{"formula": "SrAl2O4", "sg": "C2", "case": "+0.75% biaxial strain in the (010) plane", "xc": "DFT-r2SCAN", "static dielectric constant": 10.7}
{"formula": "ZnAl2SiN4", "sg": "I-42m", "xc": "DFT-r2SCAN", "static dielectric constant": 8.5}
{"formula": "AgBr6Fr2Lu", "sg": "No. 225", "case": "uniaxial ε_[110] = +1.5%, ε⊥ = 0", "xc": "r2SCAN+D3(BJ)-ATM", "static dielectric constant": 8.9}
{"formula": "AuClIK", "sg": "No. 160", "xc": "DFT-r2SCAN", "static dielectric constant": 3.8}
{"formula": "Ti4Ir3RhSb4", "sg": "P-43m", "xc": "DFT-PBEsol", "remark": "doubtful", "static dielectric constant": 26.1}
{"formula": "CdInKMgS2Se2", "sg": "No. 5", "xc": "DFT-PBEsol", "static dielectric constant": 9.0}
{"formula": "CdO6Sn2Sr", "sg": "No. 146", "xc": "DFT-r2SCAN", "static dielectric constant": 11.1}
{"formula": "Ga2N4ScY", "sg": "No. 12", "xc": "r2SCAN+D3(BJ)-ATM", "static dielectric constant": 38.3}
{"formula": "BiLaO6Zr", "sg": "No. 149", "case": "using the LaZrSbO6 cell parameters", "xc": "DFT-r2SCAN", "static dielectric constant": 18.7}
{"formula": "Mg3STe2", "sg": "No. 9", "case": "(001) in-plane biaxial strain of -1.5%", "xc": "DFT-r2SCAN", "static dielectric constant": 7.1}
{"formula": "Ag2Al2SSe2Te", "sg": "No. 5", "case": "(001) in-plane biaxial strain of -0.5%", "xc": "DFT-PBEsol", "remark": "doubtful", "static dielectric constant": 9.8}
{"formula": "K2AlH5", "sg": "P4/mmm", "xc": "DFT-r2SCAN", "static dielectric constant": 6.4}
{"formula": "CaF6Rb2Zn", "sg": "No. 225", "xc": "r2SCAN+D3(BJ)", "static dielectric constant": 7.6}
{"formula": "silver plumbite (Ag2PbO2)", "sg": "No. 15", "case": "+2.4% biaxial strain in (010), no Poisson relaxation", "xc": "DFT-r2SCAN", "static dielectric constant": 12.7}
{"formula": "AgCdH6Rh", "sg": "No. 216", "xc": "DFT-r2SCAN", "static dielectric constant": 33.6}
{"formula": "chalcopyrite silver thiogallate", "xc": "DFT (LDA)", "remark": "doubtful", "static dielectric constant": 10.2, "experiment": "static permittivity = 8.37 (chalcopyrite)"}
{"formula": "CdMgO6WZn", "sg": "No. 146", "xc": "r2SCAN+D3(BJ)-ATM", "static dielectric constant": 22.7}
{"formula": "Ge2PbTe3", "sg": "No. 8", "case": "(001) in-plane biaxial strain of +2%", "xc": "DFT-r2SCAN", "remark": "doubtful", "static dielectric constant": 42.3}
{"formula": "aluminum thiophosphate (AlPS4)", "sg": "No. 82", "xc": "DFT-PBEsol", "static dielectric constant": 8.0}
{"formula": "CsKH2", "sg": "R3m", "case": "on the lattice of RbKH2", "xc": "DFT-PBEsol", "static dielectric constant": 7.3}
{"formula": "As3CsMg2Zn2", "sg": "No. 47", "xc": "DFT-PBEsol", "remark": "doubtful", "static dielectric constant": 22.9}
{"formula": "BaIO6RbSr", "sg": "No. 146", "xc": "DFT-r2SCAN", "static dielectric constant": 9.7}
{"formula": "Cl6Cs2GaLi", "sg": "No. 164", "xc": "DFT-PBEsol", "static dielectric constant": 8.0}
{"formula": "GaAl2N3", "sg": "Imm2", "case": "on the lattice of ScAl2N3", "xc": "DFT-PBEsol", "static dielectric constant": 10.1}
{"formula": "cubic BaZrO3", "sg": "Pm-3m", "xc": "DFT-PBEsol", "static dielectric constant": 74.1, "experiment": "static permittivity = 43 (cubic perovskite)"}
{"formula": "BrCs3F2", "sg": "No. 164", "case": "(10-10) in-plane biaxial strain of -1.5%", "xc": "DFT-PBEsol", "static dielectric constant": 8.7}
{"formula": "Cd2Se4Sn", "sg": "No. 121", "xc": "DFT-r2SCAN", "static dielectric constant": 9.6}
{"formula": "Ba3Pb2S6Sn", "sg": "No. 5", "xc": "DFT-PBEsol", "static dielectric constant": 62.2}
{"formula": "AgAlS2SnTe2", "sg": "No. 5", "xc": "DFT-r2SCAN", "static dielectric constant": 10.2}
{"formula": "LuO3Y", "sg": "No. 11", "xc": "DFT-PBEsol", "static dielectric constant": 12.5}
{"formula": "Al4As4InSb", "sg": "No. 44", "xc": "DFT-PBEsol", "remark": "doubtful", "static dielectric constant": 13.1}
{"formula": "AlCOY", "sg": "No. 186", "xc": "DFT-r2SCAN", "static dielectric constant": 17.4}